First-principles data

an Imma BaAg₂(121) contact to P6₃/mmc Zr₂N₂S(0001) was studied in r²SCAN+rVV10 with HSE06 band edges (remark: this method failed a lab check: a barrier's change between two metals on one substrate), where its Schottky barrier Φ_n equals -0.19 eV and its Schottky barrier Φ_p equals 1.63 eV.

the Yb/AlAs(110) metal-semiconductor junction was studied in r²SCAN with HSE06 band edges (remark: this method failed a lab check: a barrier's change between two contacts on one III–V crystal; this method failed a lab check: a barrier's change between two nitrides or other such compounds on Si or Ge), where its Schottky barrier Φ_n equals 0.52 eV and its Schottky barrier Φ_p equals 1.47 eV.

the VB/Si(111) metal-semiconductor junction was studied in r²SCAN with HSE06 band edges (remark: this method failed its lab check), where its Schottky barrier Φ_n equals 0.58 eV and its Schottky barrier Φ_p equals 0.54 eV.

Within r²SCAN+rVV10 with HSE06 band edges, Au(001) on ZrSiO4(101) (zircon structure) is found to have a Schottky barrier Φ_n of 3.77 eV.

the Cr/Ga₂AsP(110) metal-semiconductor junction was studied in r²SCAN with HSE06 band edges (remark: this method failed a lab check: a barrier's change between two contacts on one III–V crystal; this method failed a lab check: a barrier's change between two nitrides or other such compounds on Si or Ge), where its Schottky barrier Φ_n equals 0.79 eV and its Schottky barrier Φ_p equals 1.02 eV.

Within r²SCAN+rVV10 with HSE06 band edges, a Fd-3m LaRu₂(100) contact to Fm-3m BaTe(100) (remark: this method failed a lab check: a barrier's change between two metals on one substrate) is found to have a Schottky barrier Φ_n of 0.32 eV and a Schottky barrier Φ_p of 1.72 eV.

a P-6m2 MoP(0001) contact to P4₃2₁2 SiO₂(100) was studied in r²SCAN+rVV10 with HSE06 band edges (remark: this method failed a lab check: a barrier's change between two metals on one substrate), where its Schottky barrier Φ_n equals 3.10 eV and its Schottky barrier Φ_p equals 4.49 eV.

the Nb₂O₅–1L MoSe₂ interface was studied in r²SCAN with hybrid band edges (remark: a learned potential made the glass; this method failed its lab check), where its conduction-band offset ΔE_c (Nb₂O₅ minus MoSe₂) equals -0.175 eV and its valence-band offset ΔE_v (barrier for holes from MoSe₂ into Nb₂O₅) equals 3.644 eV.

the NiZn/H-terminated diamond(110) metal-semiconductor junction was studied in r²SCAN with HSE06 band edges (remark: this method failed its lab check), where its Schottky barrier Φ_n equals 4.86 eV and its Schottky barrier Φ_p equals 0.43 eV.

V(110)/MgF₂(100) (rutile structure) was studied in r²SCAN+rVV10 with HSE06 band edges, where its Schottky barrier Φ_n equals 2.56 eV.

Within HSE06 hybrid DFT, (010)-oriented ZrSi₂ contact on (001)-oriented silicon, with boron substituted for silicon at the interface (1.69×10¹⁴ per cm²) (remark: a lone dopant may differ; an idealized interface; the same calculation in r2SCAN failed its lab check) is found to have a barrier height for electrons (Φ_B,n) of 0.73 eV and a Φ_Bp of 0.42 eV.

Within r²SCAN with HSE06 band edges, the VSi₂/O-terminated diamond(100) metal-semiconductor junction (remark: this method failed its lab check) is found to have a Schottky barrier Φ_n of 3.09 eV and a Schottky barrier Φ_p of 2.21 eV.

an I4₁/amd YSi₂(103) contact to Pnma Sr₂Si(010) was studied in r²SCAN+rVV10 with HSE06 band edges (remark: this method failed a lab check: a barrier's change between two metals on one substrate), where its Schottky barrier Φ_n equals 0.01 eV and its Schottky barrier Φ_p equals 0.78 eV.

Within r²SCAN+rVV10 with HSE06 band edges, a P4/mmm TiAl(101) contact to Fm-3m K₂O(111) (remark: this method failed a lab check: a barrier's change between two metals on one substrate) is found to have a Schottky barrier Φ_n of 2.54 eV and a Schottky barrier Φ_p of 0.67 eV.

Within r²SCAN+rVV10 with HSE06 band edges, a P6₃/mmc Ti₃AlC₂(0001) contact to R-3c LaAlO₃(0001) (remark: this method failed a lab check: a barrier's change between two metals on one substrate) is found to have a Schottky barrier Φ_n of 0.92 eV and a Schottky barrier Φ_p of 4.32 eV.

a P4/nmm Ta₂Se(001) contact to R-3m BaNiF₆(11-20) was studied in r²SCAN+rVV10 with HSE06 band edges (remark: this method failed a lab check: a barrier's change between two metals on one substrate), where its Schottky barrier Φ_n equals 0.48 eV and its Schottky barrier Φ_p equals 3.50 eV.

TaSn2 on 3C-SiC(110) was studied in r²SCAN with HSE06 band edges (remark: this method failed its lab check), where its Schottky barrier Φ_n equals 0.42 eV and its Schottky barrier Φ_p equals 1.80 eV.

PdSn3 on β-Ga2O3(100) was studied in r²SCAN with HSE06 band edges (remark: this method failed its lab check), where its Schottky barrier Φ_n equals 0.45 eV and its Schottky barrier Φ_p equals 3.73 eV.

Within r²SCAN+rVV10 with HSE06 band edges, Pd(001) on Y2SiO5(001) (X2 oxyorthosilicate structure) is found to have a Schottky barrier Φ_n of 3.80 eV.

Within r²SCAN with HSE06 band edges, the Lu₃Si₅/Si(100) metal-semiconductor junction, with interfacial Se (remark: this method failed its lab check) is found to have a Schottky barrier Φ_n of 0.00 eV and a Schottky barrier Φ_p of 1.12 eV.

Within r²SCAN+rVV10 with HSE06 band edges, Au(111) on Li2O(111) (antifluorite structure) is found to have a Schottky barrier Φ_n of 5.42 eV.

Within r²SCAN+rVV10 with HSE06 band edges, a Fm-3m Th(111) contact to P2₁/c Ba₂TiO₄(010) (remark: this method failed a lab check: a barrier's change between two metals on one substrate) is found to have a Schottky barrier Φ_n of 1.41 eV and a Schottky barrier Φ_p of 4.35 eV.

the AuCu₃/GaP(100) metal-semiconductor junction was studied in r²SCAN with HSE06 band edges (remark: this method failed its lab check), where its Schottky barrier Φ_n equals 1.31 eV and its Schottky barrier Φ_p equals 0.92 eV.

Within r²SCAN+rVV10 with HSE06 band edges, Pb(111)/AlF₃(11−20) (rhombohedral trifluoride structure) is found to have a Schottky barrier Φ_n of 0.87 eV.

Au(001) on CaF2(110) (fluorite structure) was studied in r²SCAN+rVV10 with HSE06 band edges, where its Schottky barrier Φ_n equals 5.38 eV.

Tl(0001)/Sn-terminated SrSnO₃(010) (orthorhombic perovskite structure) was studied in r²SCAN+rVV10 with HSE06 band edges, where its Schottky barrier Φ_n equals 0.69 eV.

a P6₃/mmc Zr(0001) contact to R-3m MgAl₂Se₄(0001) was studied in r²SCAN+rVV10 with HSE06 band edges (remark: this method failed a lab check: a barrier's change between two metals on one substrate), where its Schottky barrier Φ_n equals 0.12 eV and its Schottky barrier Φ_p equals 1.84 eV.

B in place of Si at the interface of TiSi(111) on Si(001) (1.12×10¹⁴ per cm²) was studied in HSE06 hybrid DFT (remark: an idealized interface; the same calculation in r2SCAN failed its lab check), where its barrier height for electrons (Φ_B,n) equals 0.56 eV and its Φ_Bp equals 0.59 eV.

TaSi2 on CdTe(001) was studied in r²SCAN with HSE06 band edges (remark: this method failed a lab check: a barrier's change between two contacts on one III–V crystal; this method failed a lab check: a barrier's change between two nitrides or other such compounds on Si or Ge), where its Schottky barrier Φ_n equals 0.54 eV and its Schottky barrier Φ_p equals 0.70 eV.

the Ag₃Sn/SiGe(110) metal-semiconductor junction was studied in r²SCAN with HSE06 band edges (remark: this method failed its lab check), where its Schottky barrier Φ_n equals 0.78 eV and its Schottky barrier Φ_p equals 0.25 eV.

Within r²SCAN with HSE06 band edges, the MnSi/Si(100) metal-semiconductor junction, with interfacial Te (remark: this method failed its lab check) is found to have a Schottky barrier Φ_n of 0.38 eV and a Schottky barrier Φ_p of 0.74 eV.

As measured, Ir on GaN has a Schottky barrier for electrons of 1.12 eV. Ir on GaN(000-1) was studied in r²SCAN with HSE06 band edges (remark: this method failed its lab check), where its Schottky barrier Φ_n equals 0.66 eV and its Schottky barrier Φ_p equals 2.50 eV.